RhVO4 [Cmcm] by r2SCAN meta-GGA -> highest polar longitudinal frequency 951 cm-1
Er2MgGe2 [P4/mbm] by HSE06 hybrid DFT -> undoped carriers of each sign (300 K) 1e+21 per cm³, undoped carriers of each sign (600 K) 1.1e+21 per cm³, undoped carriers of each sign (900 K) 1.1e+21 per cm³
BaCaSi [Pnma] by r2SCAN meta-GGA -> highest polar longitudinal frequency 254 cm-1
Rb3Lu(PO4)2 [P-3m1] by r2SCAN meta-GGA (remark: has imaginary modes) -> most imaginary phonon frequency -51 cm-1, highest phonon frequency 1163 cm-1, highest longitudinal phonon frequency at gamma 1163 cm-1
MgZn2O3 [Imm2] by r2SCAN meta-GGA (remark: without LO-TO splitting) -> highest zone-center phonon frequency 545 cm-1
KNaS [Pnma], electrons by r²SCAN+SOC -> highest power factor over relaxation time (300 K) 2.3 ×10¹⁰ W/(m K² s), highest power factor over relaxation time (600 K) 6.3 ×10¹⁰ W/(m K² s), highest power factor over relaxation time (900 K) 11 ×10¹⁰ W/(m K² s)
AgAlP2S6 [C2] by r²SCAN+rVV10 and r²SCAN (remark: signs depend on the cell's orientation) -> piezoelectric strain coefficient (d34) 2.2 pC/N, piezoelectric strain coefficient (d36) -0.1 pC/N
Na2B2Se7 [C2/c] by r2SCAN meta-GGA -> electronic permittivity 5.52, ionic permittivity 6.05, refractive index 2.35, birefringence 0.640, reflectance below the gap 0.162, electronic polarisability 37.9 Å³ per formula unit